When a Fe dopant on a Zn site (Fe_Zn) (site 3 of 4) in orthorhombic Zn6SSe5 (#25) (1 in 24) is calculated with HISS, the calculated maximum bandgap in the neighbourhood of the Fermi energy is 2.873 eV, the calculated E_LUMO − E_HOMO is 2.873 eV, the total magnetization of the cell is 4 μB and the largest local magnetic moment (spin contribution) is 3.631 μB. We ran HSE on a neutral vacancy on the Sb sublattice (V_Sb) (next to 10 Ti) in monoclinic PdTi10Sb5 (#5) (32-atom cell) and found that its DOS near E_F (about ±0.4 eV) is 0.630 states/eV per atom. We ran r²SCAN on an As dopant on a Se site (As_Se) (site 4 of 7) in triclinic ordered Hf0.4Zr0.6Se1.4Te0.6 (#1) (1 in 14) and found that its DOS near E_F (about ±0.4 eV) is 0.155 states/eV per atom. When a Ga dopant on an In site (Ga_In) in cubic InNi4Pd (#216) (1 in 4) is calculated with MS-B86bl (remark: doubtful: it includes the strain energy of another functional's geometry), the energy of substitution is 0.06 eV. When a neutral Ni-on-Ge antisite (4-fold site) in Ba2Pt4NiGe3 (P-4m2) (30-atom cell, from the pure elements) is calculated with HSE (remark: doubtful: it includes the strain energy of another functional's geometry), the ΔE_f is 1.62 eV. We ran HISS on tetragonal RuPdCaGe2 (#119) and found that its DOS near E_F (about ±0.4 eV) is 0.238 states/eV per atom. When triclinic Li2Cs2SiO4 (#2) is calculated with GGA-PBEsol, the calculated energy gap is 4.05 eV. We ran HSE on tetragonal PdTa8(100) (#139) (9.6 Å film) and found that its calculated energy gap is 0.00 eV.